amorphous form of InGaZnO4, Zn atom (neighbours O at 1.89, 1.93 and 1.99 Å; nearest metal Ga at 2.91 Å; 2.24 Å from the defect) at an O vacancy (charge +1; the missing O was bonded to 2 In, 1 Ga and 1 Zn; nearest metals In at 2.0 Å, Zn at 2.2 Å, Ga at 2.3 Å, In at 2.8 Å and Zn at 3.2 Å) by LAK on r2SCAN geometries (remark: not checked against measurements; a learned potential made the glass; it may ionize in a larger cell; the isotropic part lacks core polarization; this form is never the stable one in HSE06) → isotropic value of the ⁶⁷Zn hyperfine A tensor 51.8 MHz, smallest-magnitude principal value of the ⁶⁷Zn hyperfine tensor 45.2 MHz, intermediate-magnitude ⁶⁷Zn A-tensor principal component 47.9 MHz, largest-magnitude ⁶⁷Zn A-tensor principal component 62.4 MHz
a-InZnO (In:Zn = 1:5), Zn atom (neighbours O at 1.91, 1.96, 2.02 and 2.18 Å; H at 1.74 Å; nearest metal Zn at 2.65 Å; 1.74 Å from the defect) at interstitial H (charge 0; as H on metal; nearest metals Zn at 1.7 Å, Zn at 2.2 Å, Zn at 2.6 Å, In at 2.6 Å and Zn at 2.6 Å) by r2SCAN meta-GGA (remark: a learned potential made the glass; the isotropic part lacks core polarization; this form is never the stable one in HSE06) → isotropic value of the ⁶⁷Zn hyperfine A tensor 1.7 MHz, smallest-magnitude principal value of the ⁶⁷Zn hyperfine tensor -4.5 MHz, intermediate-magnitude ⁶⁷Zn A-tensor principal component -9.1 MHz, largest-magnitude ⁶⁷Zn A-tensor principal component 18.6 MHz
amorphous Ga-Zn oxide (Ga:Zn = 1:5), Zn atom (neighbours O at 1.87, 1.95, 1.96 and 2.01 Å; nearest metal Zn at 2.88 Å; 2.41 Å from the defect) at an O vacancy (charge +1; the missing O was bonded to 4 Zn; nearest metals Zn at 1.8 Å, Zn at 1.9 Å, Zn at 2.4 Å, Zn at 3.0 Å and Zn at 3.1 Å) by r2SCAN meta-GGA (remark: not checked against measurements; a learned potential made the glass; the isotropic part lacks core polarization; this form is never the stable one in HSE06) → isotropic value of the ⁶⁷Zn hyperfine A tensor -7.6 MHz, smallest-magnitude principal value of the ⁶⁷Zn hyperfine tensor -6.8 MHz, intermediate-magnitude ⁶⁷Zn A-tensor principal component -7.4 MHz, largest-magnitude ⁶⁷Zn A-tensor principal component -8.7 MHz
amorphous 10:1:1 indium-gallium-zinc oxide, Zn atom (neighbours O at 2.00, 2.02, 2.03, 2.10 and 2.17 Å; H at 1.83 Å; nearest metal Ga at 2.75 Å; 1.83 Å from the defect) at interstitial H (charge 0; as H on metal; nearest metals Zn at 1.8 Å, In at 2.4 Å, Ga at 2.7 Å, In at 3.0 Å and Ga at 3.1 Å) by LAK on r2SCAN geometries (remark: a learned potential made the glass; the isotropic part lacks core polarization; this form is never the stable one in HSE06) → isotropic value of the ⁶⁷Zn hyperfine A tensor -30.3 MHz, smallest-magnitude principal value of the ⁶⁷Zn hyperfine tensor -15.5 MHz, intermediate-magnitude ⁶⁷Zn A-tensor principal component -35.5 MHz, largest-magnitude ⁶⁷Zn A-tensor principal component -40.0 MHz
a-GaZnO (Ga:Zn = 1:2), Zn atom (neighbours O at 1.91, 1.93, 2.05 and 2.08 Å; nearest metal Zn at 2.92 Å; 4.96 Å from the defect) at an O vacancy holding one H (charge 0; as H on metal; the missing O was bonded to 2 Ga and 2 Zn; nearest metals Ga at 1.8 Å, Zn at 2.6 Å, Zn at 2.8 Å, Zn at 3.3 Å and Ga at 3.4 Å) by LAK on r2SCAN geometries (remark: not checked against measurements; a learned potential made the glass; the isotropic part lacks core polarization; this form is never the stable one in HSE06) → isotropic value of the ⁶⁷Zn hyperfine A tensor -9.0 MHz, smallest-magnitude principal value of the ⁶⁷Zn hyperfine tensor -8.4 MHz, intermediate-magnitude ⁶⁷Zn A-tensor principal component -8.9 MHz, largest-magnitude ⁶⁷Zn A-tensor principal component -9.5 MHz
amorphous 1:1:2 indium-gallium-zinc oxide, Zn atom (neighbours O at 1.93, 1.95, 1.95 and 2.12 Å; H at 1.96 Å; nearest metal Zn at 2.98 Å; 1.96 Å from the defect) at interstitial H (charge 0; as H on metal; nearest metals Zn at 1.7 Å, Zn at 2.0 Å, Ga at 2.6 Å, Ga at 3.3 Å and In at 3.3 Å) by r2SCAN meta-GGA (remark: a learned potential made the glass; the structure isn't a minimum in HSE06; the isotropic part lacks core polarization; this form is never the stable one in HSE06) → isotropic value of the ⁶⁷Zn hyperfine A tensor -36.9 MHz, smallest-magnitude principal value of the ⁶⁷Zn hyperfine tensor -27.9 MHz, intermediate-magnitude ⁶⁷Zn A-tensor principal component -39.2 MHz, largest-magnitude ⁶⁷Zn A-tensor principal component -43.7 MHz
amorphous In-Ga-Zn oxide (In:Ga:Zn = 1:3:2), Zn atom (neighbours O at 1.92, 1.94 and 2.05 Å; nearest metal Ga at 2.70 Å; 2.34 Å from the defect) at an O vacancy (charge +1; the missing O was bonded to 1 In, 1 Ga and 1 Zn; nearest metals In at 2.3 Å, Zn at 2.3 Å, Ga at 2.6 Å, Zn at 3.2 Å and Ga at 3.6 Å) by HSE06 on r2SCAN geometries (remark: not checked against measurements; a learned potential made the glass; it may ionize in a larger cell; the isotropic part lacks core polarization; this form is never the stable one in HSE06) → isotropic value of the ⁶⁷Zn hyperfine A tensor 184 MHz, smallest-magnitude principal value of the ⁶⁷Zn hyperfine tensor 177 MHz, intermediate-magnitude ⁶⁷Zn A-tensor principal component 178 MHz, largest-magnitude ⁶⁷Zn A-tensor principal component 195 MHz
a-GaZnO (Ga:Zn = 2:1), Zn atom (neighbours O at 1.98, 1.99, 2.12, 2.12 and 2.27 Å; nearest metal Zn at 2.85 Å; 2.8 Å from the defect) at interstitial H (charge 0; as H on metal; nearest metals Zn at 1.7 Å, Ga at 1.9 Å, Ga at 2.6 Å, Zn at 2.8 Å and Ga at 3.4 Å) by HSE06 on r2SCAN geometries (remark: a learned potential made the glass; the structure isn't a minimum in HSE06; the isotropic part lacks core polarization; this form is never the stable one in HSE06) → isotropic value of the ⁶⁷Zn hyperfine A tensor -5.4 MHz, smallest-magnitude principal value of the ⁶⁷Zn hyperfine tensor -5.2 MHz, intermediate-magnitude ⁶⁷Zn A-tensor principal component -5.4 MHz, largest-magnitude ⁶⁷Zn A-tensor principal component -5.5 MHz
amorphous 5:1:6 indium-gallium-zinc oxide, Zn atom (neighbours O at 1.92, 1.94 and 1.99 Å; H at 1.79 Å; nearest metal Ga at 3.06 Å; 1.79 Å from the defect) at interstitial H (charge 0; as H on metal; nearest metals Zn at 1.7 Å, Zn at 1.8 Å, Ga at 2.9 Å, In at 3.0 Å and Zn at 3.1 Å) by LAK on r2SCAN geometries (remark: a learned potential made the glass; the structure isn't a minimum in HSE06; the isotropic part lacks core polarization; this form is never the stable one in HSE06) → isotropic value of the ⁶⁷Zn hyperfine A tensor -36.9 MHz, smallest-magnitude principal value of the ⁶⁷Zn hyperfine tensor -27.8 MHz, intermediate-magnitude ⁶⁷Zn A-tensor principal component -33.0 MHz, largest-magnitude ⁶⁷Zn A-tensor principal component -49.8 MHz
amorphous 1:2:1 indium-gallium-zinc oxide, Zn atom (neighbours O at 1.88, 1.92 and 2.00 Å; nearest metal Ga at 3.10 Å; 2.35 Å from the defect) at an O vacancy (charge +1; the missing O was bonded to 1 In, 1 Ga and 1 Zn; nearest metals Ga at 1.9 Å, Zn at 2.3 Å, In at 2.5 Å, Ga at 3.2 Å and Zn at 3.2 Å) by r2SCAN meta-GGA (remark: not checked against measurements; a learned potential made the glass; the isotropic part lacks core polarization; this form is never the stable one in HSE06) → isotropic value of the ⁶⁷Zn hyperfine A tensor 12.6 MHz, smallest-magnitude principal value of the ⁶⁷Zn hyperfine tensor 10.8 MHz, intermediate-magnitude ⁶⁷Zn A-tensor principal component 12.2 MHz, largest-magnitude ⁶⁷Zn A-tensor principal component 14.9 MHz
amorphous 1:3:6 indium-gallium-zinc oxide, Zn atom (neighbours O at 1.92, 1.96 and 1.96 Å; nearest metal Zn at 3.02 Å; 1.78 Å from the defect) at an O vacancy (charge +1; the missing O was bonded to 1 Ga and 3 Zn; nearest metals Zn at 1.8 Å, Ga at 1.8 Å, Zn at 2.4 Å, Zn at 2.7 Å and Zn at 3.3 Å) by r2SCAN meta-GGA (remark: not checked against measurements; a learned potential made the glass; the isotropic part lacks core polarization; this form is never the stable one in HSE06) → isotropic value of the ⁶⁷Zn hyperfine A tensor 85.1 MHz, smallest-magnitude principal value of the ⁶⁷Zn hyperfine tensor 77.1 MHz, intermediate-magnitude ⁶⁷Zn A-tensor principal component 80.6 MHz, largest-magnitude ⁶⁷Zn A-tensor principal component 97.6 MHz
a-InZnO (In:Zn = 1:2), Zn atom (neighbours O at 1.96, 1.96, 2.00 and 2.00 Å; H at 1.69 Å; nearest metal Zn at 2.96 Å; 1.69 Å from the defect) at interstitial H (charge 0; as H on metal; nearest metals Zn at 1.7 Å, In at 2.1 Å, In at 2.5 Å, Zn at 2.9 Å and Zn at 3.0 Å) by HSE06 on r2SCAN geometries (remark: a learned potential made the glass; the structure isn't a minimum in HSE06; the isotropic part lacks core polarization; this form is never the stable one in HSE06) → isotropic value of the ⁶⁷Zn hyperfine A tensor -61.4 MHz, smallest-magnitude principal value of the ⁶⁷Zn hyperfine tensor -44.7 MHz, intermediate-magnitude ⁶⁷Zn A-tensor principal component -59.9 MHz, largest-magnitude ⁶⁷Zn A-tensor principal component -79.5 MHz
amorphous 2:1:3 indium-gallium-zinc oxide, Zn atom (neighbours O at 1.91, 1.97 and 2.00 Å; nearest metal Zn at 2.86 Å; 2.16 Å from the defect) at an O vacancy (charge +1; the missing O was bonded to 1 In, 1 Ga and 2 Zn; nearest metals Ga at 1.8 Å, Zn at 2.2 Å, Zn at 2.3 Å, In at 2.5 Å and Zn at 3.5 Å) by LAK on r2SCAN geometries (remark: not checked against measurements; a learned potential made the glass; the isotropic part lacks core polarization; this form is never the stable one in HSE06) → isotropic value of the ⁶⁷Zn hyperfine A tensor 16.1 MHz, smallest-magnitude principal value of the ⁶⁷Zn hyperfine tensor 12.4 MHz, intermediate-magnitude ⁶⁷Zn A-tensor principal component 13.6 MHz, largest-magnitude ⁶⁷Zn A-tensor principal component 22.5 MHz
a-InZnO (In:Zn = 1:3), Zn atom (neighbours O at 1.98, 2.04, 2.09 and 2.35 Å; nearest metal Zn at 2.76 Å; 1.94 Å from the defect) at an O vacancy (charge +1; the missing O was bonded to 1 In and 3 Zn; nearest metals Zn at 1.9 Å, Zn at 1.9 Å, Zn at 2.5 Å, In at 2.6 Å and In at 3.3 Å) by LAK on r2SCAN geometries (remark: not checked against measurements; a learned potential made the glass; it may ionize in a larger cell; the isotropic part lacks core polarization; this form is never the stable one in HSE06) → isotropic value of the ⁶⁷Zn hyperfine A tensor 196 MHz, smallest-magnitude principal value of the ⁶⁷Zn hyperfine tensor 189 MHz, intermediate-magnitude ⁶⁷Zn A-tensor principal component 190 MHz, largest-magnitude ⁶⁷Zn A-tensor principal component 209 MHz
amorphous 5:1:3 indium-gallium-zinc oxide, Zn atom (neighbours O at 1.92, 1.93 and 1.94 Å; nearest metal Zn at 2.89 Å; 2.0 Å from the defect) at an O vacancy (charge +1; the missing O was bonded to 2 In and 2 Zn; nearest metals Zn at 2.0 Å, Zn at 2.0 Å, In at 2.5 Å, In at 2.7 Å and Zn at 2.8 Å) by r2SCAN meta-GGA (remark: not checked against measurements; a learned potential made the glass; it may ionize in a larger cell; the isotropic part lacks core polarization; this form is never the stable one in HSE06) → isotropic value of the ⁶⁷Zn hyperfine A tensor 83.0 MHz, smallest-magnitude principal value of the ⁶⁷Zn hyperfine tensor 75.0 MHz, intermediate-magnitude ⁶⁷Zn A-tensor principal component 79.0 MHz, largest-magnitude ⁶⁷Zn A-tensor principal component 95.0 MHz
amorphous In-Ga-Zn oxide (In:Ga:Zn = 1:1:4), Zn atom (neighbours O at 1.95, 1.97, 2.10, 2.11 and 2.48 Å; nearest metal Zn at 2.85 Å; 4.31 Å from the defect) at interstitial H (charge 0; as H on metal; nearest metals Zn at 1.7 Å, In at 2.0 Å, Zn at 2.7 Å, In at 2.8 Å and Zn at 3.2 Å) by LAK on r2SCAN geometries (remark: a learned potential made the glass; the structure isn't a minimum in HSE06; the isotropic part lacks core polarization; this form is never the stable one in HSE06) → isotropic value of the ⁶⁷Zn hyperfine A tensor -14.6 MHz, smallest-magnitude principal value of the ⁶⁷Zn hyperfine tensor -11.4 MHz, intermediate-magnitude ⁶⁷Zn A-tensor principal component -13.2 MHz, largest-magnitude ⁶⁷Zn A-tensor principal component -19.1 MHz
amorphous 2:1:1 indium-gallium-zinc oxide, Zn atom (neighbours O at 1.87, 1.88 and 1.99 Å; nearest metal Ga at 2.98 Å; 1.96 Å from the defect) at an O vacancy (charge +1; the missing O was bonded to 1 Ga and 2 Zn; nearest metals Ga at 1.8 Å, Zn at 2.0 Å, Zn at 2.8 Å, Zn at 3.0 Å and Zn at 3.3 Å) by HSE06 on r2SCAN geometries (remark: not checked against measurements; a learned potential made the glass; the isotropic part lacks core polarization; this form is never the stable one in HSE06) → isotropic value of the ⁶⁷Zn hyperfine A tensor 25.9 MHz, smallest-magnitude principal value of the ⁶⁷Zn hyperfine tensor 17.3 MHz, intermediate-magnitude ⁶⁷Zn A-tensor principal component 22.9 MHz, largest-magnitude ⁶⁷Zn A-tensor principal component 37.6 MHz
amorphous In-Ga-Zn oxide (In:Ga:Zn = 3:1:2), Zn atom (neighbours O at 1.96, 1.98, 2.02, 2.07 and 2.45 Å; nearest metal Ga at 2.93 Å; 2.88 Å from the defect) at interstitial H (charge 0; as H on metal; nearest metals Zn at 1.7 Å, In at 1.9 Å, In at 2.8 Å, Zn at 2.9 Å and Zn at 3.0 Å) by LAK on r2SCAN geometries (remark: a learned potential made the glass; the structure isn't a minimum in HSE06; the isotropic part lacks core polarization; this form is never the stable one in HSE06) → isotropic value of the ⁶⁷Zn hyperfine A tensor -13.0 MHz, smallest-magnitude principal value of the ⁶⁷Zn hyperfine tensor -11.9 MHz, intermediate-magnitude ⁶⁷Zn A-tensor principal component -12.7 MHz, largest-magnitude ⁶⁷Zn A-tensor principal component -14.4 MHz
amorphous 4:2:3 indium-gallium-zinc oxide, Zn atom (neighbours O at 1.93, 1.95, 1.96 and 1.99 Å; nearest metal Zn at 2.99 Å; 4.02 Å from the defect) at interstitial H (charge 0; as H on metal; nearest metals Zn at 1.8 Å, Ga at 2.6 Å, Zn at 2.8 Å, In at 2.8 Å and In at 3.1 Å) by r2SCAN meta-GGA (remark: a learned potential made the glass; the structure isn't a minimum in HSE06; the isotropic part lacks core polarization; this form is never the stable one in HSE06) → isotropic value of the ⁶⁷Zn hyperfine A tensor 0.6 MHz, smallest-magnitude principal value of the ⁶⁷Zn hyperfine tensor -0.3 MHz, intermediate-magnitude ⁶⁷Zn A-tensor principal component -1.2 MHz, largest-magnitude ⁶⁷Zn A-tensor principal component 3.5 MHz